1. atomic O adsorbed on Ir(111) precovered with 3.1 acac per nm², 1.61 nm² cell, acac: acetylacetonate: optB88-vdW//rev-vdW-DF2 (remark: the same calculation in rev-vdW-DF2 missed its lab check on clean surfaces; the layer rearranges into a lower form than its reference; the search may have missed a lower arrangement of the layer) formation energy (against H2O(g) and H2(g)) 0.53 eV
2. a-InGaZnO<sub>4</sub> model prepared by cooling at 270 K/ps, Zn atom (bonded to 3 O; to 4 O without the defect; 2.58 Å from the defect) at an O vacancy (charge 0; the missing O was bonded to 1 In, 1 Ga and 2 Zn; nearest metals Ga at 1.7 Å, In at 1.8 Å, Zn at 2.5 Å, Zn at 2.6 Å and Ga at 3.4 Å): HSE06 on r2SCAN geometries (remark: such values missed their lab check; a learned potential made the glass) quadrupole coupling C_Q of ⁶⁷Zn 59.0 MHz
3. HfO<sub>2</sub> (Pca2₁) doped with Sn at 25% of the cation sublattice, stress-free boundary conditions, one quasirandom Hf<sub>24</sub>Sn<sub>8</sub>O<sub>64</sub> simulation cell, whole-cell polarization switching that swaps polar and spacer layers: PBEsol (remark: not checked against measurements) switching barrier 15.1 meV per formula unit, energy of the reversed state relative to the start, with the dopants left in place -1.3 meV per formula unit, spontaneous polarization (half the charge switched along c) 42.9 μC/cm²
4. amorphous SiO2 of ordinary density, built by bond switching, reaction Si-O + HF → Si-F + H-O of one molecule with one Si-O bond, at one 1.64 Å bond picked for a low transition state, with the attacked Si bonded to 4 O, and the leaving O to 2 Si at an angle of 129° to the bond, with the molecule beside it, before it reacts: r2SCAN+rVV10 (remark: the glass is a bond-switching model) distance from the attacked Si to the leaving O 1.64 Å, distance from the attacked Si to the molecule's F 4.37 Å, distance from the molecule's F to the transferred H 0.95 Å, distance from the leaving O to the transferred H 3.46 Å
5. exit-channel complex of the protolysis GaF<sub>3</sub>(g) + HCl(g) → GaClF<sub>2</sub>(g) + HF(g), singlet state: ωB97X-D3(BJ) Ga-F distance (bond that the reaction breaks) 2.15 Å, Ga-F Mayer bond order (bond that the reaction breaks) 0.30, H-Cl distance (bond that the reaction breaks) 3.77 Å, H-Cl Mayer bond order (bond that the reaction breaks) 0.00, Ga-Cl distance (bond that the reaction forms) 2.10 Å, Ga-Cl Mayer bond order (bond that the reaction forms) 1.19
6. alpha-Al<sub>2</sub>O<sub>3</sub>, Cl-vacancy pair (Cl<sub>O</sub>–Va<sub>Al</sub>), charge -1, spin 1/2, about C1 symmetry, nucleus: Al with 6 O at 1.85 to 1.97 Å, 4.0 Å from the atom with the most spin: r2SCAN on HSE06 geometries quadrupole coupling eQVzz/h of ²⁷Al 2.08 MHz, net spin on the atom (in its Voronoi cell) 0.005 electrons
7. gaseous IrOI, name: iodooxoiridium: B2GP-PLYP-D3(BJ)//ωB97X-D3(BJ) (remark: not checked against measurements; a ground state's spin is unsure; spin-contaminated; probably a little low, as the bonds to iodine come out too short) vertical electron affinity 2.42 eV, anion vertical detachment energy 2.65 eV
8. Ta3/Ru(0001), lowest-energy structure found, unreacted with the surface: RPBE (remark: the same calculation in r2SCAN+rVV10 missed its lab check) binding energy per atom against isolated adatoms (positive if bound) -0.08 eV, energy to detach one atom as an isolated adatom -0.05 eV, energy per atom relative to the bulk metal 0.34 eV, binding energy per atom against free atoms (positive if bound) 7.13 eV
9. a shorted capacitor of polar (Pca21) Hf0.5Zr0.5O2 (001) between Al(111) electrodes, 8 cation planes thick, ordered alloy, fcc Al strained to fit the film, abrupt single-domain model, polarization counted from cubic fluorite: TASK on r2SCAN+rVV10 geometries (remark: not checked against measurements; the electrode is strained by up to 6.9%) out-of-plane electric field in the film (negative if it opposes the polarization) 0.4 MV/cm
10. A15 Nb<sub>3</sub>Ir, r2SCAN-relaxed structure: LAK + Boltzmann transport with a constant mean free path (remark: not checked against measurements) transverse orbital magnetoresistance Δρ/ρ (averaged over three axes, with field times mean free path at 100 T nm) 1.5 %, transverse orbital magnetoresistance Δρ/ρ (averaged over three axes, with field times mean free path at 1000 T nm) 38 %, longitudinal orbital magnetoresistance Δρ/ρ (averaged over three axes, with field times mean free path at 100 T nm) 0.56 %, longitudinal orbital magnetoresistance Δρ/ρ (averaged over three axes, with field times mean free path at 1000 T nm) 4.7 %
11. PtPb in P6<sub>3</sub>/mmc, monocrystalline, zero surface specularity, mean over crystallographic orientations: PBEsol + a Boltzmann size-effect model (remark: not checked against measurements; its bulk resistivity comes from a calculation that missed its lab check) square-wire resistivity at 295 K (5 nm wide) 41.1 μΩ cm, square-wire resistivity at 295 K (10 nm wide) 29.1 μΩ cm, square-wire resistivity at 295 K (20 nm wide) 23.1 μΩ cm, square-wire resistivity at 295 K (50 nm wide) 19.7 μΩ cm
12. In-Ga-Zn oxide (amorphous, 1:4:1 metal atomic ratio), O atom (neighbours Ga at 1.82 Å (which has 3 O), Ga at 1.84 Å (4 O); 2.78 Å from the defect) at an O vacancy (charge 0; the missing O was bonded to 1 In and 2 Ga; nearest metals Ga at 1.6 Å, Ga at 1.7 Å, In at 2.0 Å, Ga at 3.0 Å and Ga at 3.3 Å): HSE06 ΔSCF on r2SCAN geometries (remark: not checked against measurements; a learned potential made the glass) core-level O 1s binding-energy shift (relative to its element's mean in the defect-free film) -0.48 eV
13. gaseous Ti(vinyl)Cl3, name: trichloro(vinyl)titanium: ωB97X-D3(BJ) zero-point energy 1.250 eV
14. W(110) (clean surface), reaction Hf(NMe2)4 → C8H23HfN4* + H* (by C-H scission; Hf(NMe2)4 = tetrakis(dimethylamido)hafnium) at a full inhibitor layer of butanethiol (bound by BuSH → C4H9* + S* + ½ H2; 2.7 per nm²), less one molecule per cell,, 1.48 nm² supercell: rev-vdW-DF2//r2SCAN+rVV10 (remark: not checked against measurements) reaction energy (from the separated reactants to the adsorbed products) -1.06 eV
15. Al on Ga's site with added F near the interface of amorphous SiO2 on amorphous InGaZnO4 (model 2), 2.3 Å into the amorphous InGaZnO4 from interface 1: r2SCAN (remark: one site in one model; the passivant doesn't stay bonded at the defect; not checked against measurements) binding energy (positive if bound) relative to a free F atom (Fermi level at mid-gap of amorphous InGaZnO4) 3.24 eV, binding energy (positive if bound) relative to a free F atom (Fermi level at the CBM of amorphous InGaZnO4) 4.00 eV
16. m-HfO<sub>2</sub>, C-H pair (C<sub>O</sub>–H<sub>i</sub>), O site in a shell of 3 Hf, mean radius 2.08 Å, charge states +3 and +2 with net moments of 0 μB and 1 μB respectively, the +2 state being metastable: DD-r2SCAN (remark: it has rearranged away from the named sites; one charge is never the lowest (negative U); such values missed their lab check) vertical emission energy if radiative (electron capture at charge +3) 0.45 eV, vertical photoionization energy (electron release from charge +2) 2.79 eV
17. LaAg<sub>2</sub> in Imma, cell setting with a < b < c: r2SCAN lattice constant a 4.836 Å, lattice constant b 7.343 Å, lattice constant c 8.233 Å
18. aqueous half-reaction [Co(H3SiO4)(H2O)5]²⁺ + e⁻ ⇌ [Co(H3SiO4)(H2O)5]⁺, ligand, in any protonation state: silicate: r2SCAN-D4/SMD//B3LYP-D4 with no outer waters and a literature proton hydration energy (remark: the same calculation in ωB97M-V/SMD missed its lab check; the method's mean absolute error on like measurements is 0.26 V) standard reduction potential vs SHE 1.39 V
19. isolated neutral Kr–Xe atom pair, unrestricted formalism, lowest electronic state obtained: scalar-relativistic r2SCAN net number of unpaired spins (0.7 Å apart) 2, net number of unpaired spins (0.8 Å apart) 2, net number of unpaired spins (0.9 Å apart) 2, net number of unpaired spins (1 Å apart) 2, net number of unpaired spins (1.1 Å apart) 2, net number of unpaired spins (1.2 Å apart) 2
20. polar orthorhombic (Pca21) ZrO2 with Sr on 3.12% of the cation sites and compensating vacancies on 1.56% of the O sites, stress-free, one quasi-random Zr31SrO63 cell: r2SCAN+rVV10 density 5.961 g/cm³, effective polar phonon frequency 300 cm-1
21. AlH<sub>3</sub>F* on Al-terminated Al<sub>3</sub>Ti(110): RPBE//rev-vdW-DF2 (remark: the same calculation in rev-vdW-DF2 missed its lab check; some starts fell apart, so it may be short-lived) formation energy (against Al(s), HF(g) and H2(g)) -1.66 eV
22. wurtzite GaN with Mg on 8.33% of the cation sites and Ge on 8.33% of the cation sites, stress-free, one quasi-random Ga40Mg4Ge4N48 cell: HSE06 (remark: not checked against measurements) longitudinal sound speed along c at open circuit 8.07 km/s
23. BeSe in F-43m, twin lamella three spacings thick on (111), both faces together: HSE06 on r2SCAN geometries (remark: not checked against measurements) fault energy 33.2 mJ/m²
24. Si(111), with one H on each top Si atom, etch step (*Si)SiHCl2 + HF(g) → *SiH + SiHCl2F(g) (HF breaking the last Si-Si back bond), 1.15 nm² cell: HSE06-D3(BJ)//r2SCAN+rVV10 (remark: not checked against measurements) adsorption energy before reaction (negative if bound) -0.20 eV, reaction energy (from the separated reactants to the separated products) -0.76 eV, reaction energy (from the separated reactants to the adsorbed products, before desorption) -1.06 eV, desorption energy of the gaseous product 0.31 eV
25. ScNiGa<sub>2</sub> in Cmcm, geometry optimized at the r²SCAN level, axis convention a < c < b: HSE06 ballistic conductance per area (across the (001) plane) 0.410 ×10¹⁵ S/m², ballistic conductance per area (across the (100) plane) 0.580 ×10¹⁵ S/m², ballistic conductance per area (across the (010) plane) 0.411 ×10¹⁵ S/m², ballistic conductance per area (across the (110) plane) 0.565 ×10¹⁵ S/m², ballistic conductance per area (across the (101) plane) 0.549 ×10¹⁵ S/m², ballistic conductance per area (across the (011) plane) 0.453 ×10¹⁵ S/m²
26. BuPO3H2 adsorbed on Mo(110), with half a layer of O in threefold hollows (2×1), coverage 0.55 per nm², reacted: split into C4H10PO3 (on Mo) and H (on O), 1 O-H bond opened: rev-vdW-DF2 (remark: not checked against measurements; other products may be lower) reactive adsorption energy from the gas (negative if exothermic) -2.42 eV
27. the gas-phase dissociation RhCl(CO)3 → RhCl(CO)2 + CO: r2SCAN-D4//ωB97X-D3(BJ) (remark: not checked against measurements) bond dissociation energy at 0 K 1.42 eV
28. AlN, Sr substitutional on Al: DD-RSH-CAM (remark: a lower state may be missing; a further charge may be stable; this method missed its lab check) highest stable charge 2 e, lowest stable charge -1 e
29. oxygen interstitial (O_i) in amorphous In-Zn oxide with In:Zn = 5:1, peroxide dumbbell when relaxed at charge 0, O–In bonds of 2.11/2.17 Å at one end and 2.12/2.16 Å at the other, ε<sub>F</sub> at CBM, vs. ½O<sub>2</sub>: HISS (remark: a learned potential made the glass; not checked against measurements, and a related check on crystals missed; a single hole may be bound too weakly; one site in one model; includes a lasting rearrangement of the glass; a lower form of another sort isn't counted) formation energy (charge -1) 0.47 eV
30. gaseous MoO(NMe2)2, name: bis(dimethylamido)oxomolybdenum: ωB97M-V//ωB97X-D3(BJ) change in the cation's energy on relaxing from the neutral's geometry -0.06 eV
31. Al<sub>3</sub>Li in Pm-3m, Li self-interstitial: PBEsol + defect scattering theory (remark: not checked against measurements; a host atom left its site as it relaxed) residual resistivity in the dilute limit 2.30 μΩ cm per at.%
32. amorphous In-Ga-Zn oxide (In:Ga:Zn = 3:1:2), In atom (bonded to 7 O at 2.10 to 2.64 Å), defect-free, quenched sample 7: LAK on r2SCAN geometries (remark: such values missed their lab check, which had only other elements; a learned potential made the glass) quadrupole coupling C_Q of ¹¹⁵In 268 MHz